DFT results

formula & space group & case & method & remark & result \\
\hline
beta-Ga2O3 & C2/m & Au on Ga's site, on the Ga site with 6 O neighbours at a mean 2.00 Å, net spin 0 μB at charge +2 and 1 μB at charge +1 & DFT-r2SCAN & such values missed their lab check & spectral width of the emission at T = 0 K (e⁻ capture, initial q = +2) 0.52 eV \\
wurtzite gallium nitride & - & V_N–Mg_Ga center, total spin moment of 1 μB in the +1 charge state and 0 μB in the 0 charge state & DD-r2SCAN & one charge is never the lowest (negative U); such values missed their lab check & spectral width of the emission at T = 0 K (e⁻ capture, initial q = +1) 0.42 eV \\
monoclinic hafnium oxide & - & V_O–C_O center, O sites: CN = 4 to Hf, d_avg = 2.20 Å, and CN = 3 to Hf, d_avg = 2.08 Å, M = 1 μB (q = +1), 0 μB (q = 0) & HISS & one charge is never the lowest (negative U); the host also self-traps holes; such values missed their lab check & emission bandwidth at 0 K for hole capture by a center of charge 0 0.49 eV \\
4H-silicon carbide & - & C_i–S_C center, at a hexagonal (h) C lattice site, total spin moment 1 μB in the +1 charge state and 0 μB in the 0 charge state, a metastable rather than ground state in the 0 charge state & HISS & such values missed their lab check & spectral width of the emission at T = 0 K (e⁻ capture, initial q = +1) 0.32 eV; emission bandwidth at 0 K for hole capture by a center of charge 0 0.42 eV \\
α-alumina & R-3c, No. 167 & N_O center, total spin moment of 1 μB in the +4 charge state and 0 μB in the +3 charge state & DD-r2SCAN & it has rearranged away from the named sites; the same atoms are lower as another defect; an unsure charge correction; such values missed their lab check & spectral width of the emission at T = 0 K (e⁻ capture, initial q = +4) 0.87 eV \\
diamond cubic silicon & - & C_i–Te_Si center, total spin moment of 1 μB in the +1 charge state and 0 μB in the 0 charge state & DFT-HSE06 & such values missed their lab check & spectral width of the emission at T = 0 K (e⁻ capture, initial q = +1) 0.12 eV; emission bandwidth at 0 K for hole capture by a center of charge 0 0.12 eV \\